Simulation summary

According to r2SCAN, Ca1 Cd1 O4 Zn2 [Amm2, No. 38] (remark: doubtful: it includes the strain energy of another functional's geometry) has a ΔH_mix relative to CdZnO2 (Cmmm) and CaZnO2 (Cmmm) of -1.082 meV/atom.